With r2SCAN on r2SCAN+rVV10 geometries, we obtain for a surface Co atom (bonded to 9 Co, and to Cl of the adsorbate; 0.1 Å above the adsorbate-free surface's top heavy atom; one of 4 alike) beside intact adsorbed MoOCl4 on adsorbate-free Co(0001) (at a coverage of 1.19/nm²) (remark: at best metastable, as a reacted form is lower) a Bader charge on Co in the ground state of 0.10 e, a Q$_{Bader}$ of Co (final state, incl. core-hole charge) of -0.01 e, a ground-state spin moment on the cobalt atom of 1.87 μ_B and a site-resolved Co spin moment after core-hole creation of 0.53 μ_B.